When NbBiO4 in #65 is calculated with PBEsol, the density is 7.253 g/cm³, the mean distance to the nearest neighbour is 2.032 Å, the lattice constant a is 7.172 Å, the lattice constant b is 7.265 Å, the lattice constant c is 3.215 Å and the mean distance from the Nb site to its 6 nearest neighbours is 2.007 Å. In experiments on NbBiO4 (phase not stated), the density is 7.297 g/cm³ (from XRD lattice parameters).

We ran PBEsol on TaVSi4 in #38 and found that its density is 6.877 g/cm³, its mean distance to the nearest neighbour is 2.488 Å, its lattice constant a is 3.551 Å, its lattice constant b is 3.477 Å, its lattice constant c is 13.46 Å and its mean distance from the V site to its 10 nearest neighbours is 2.582 Å.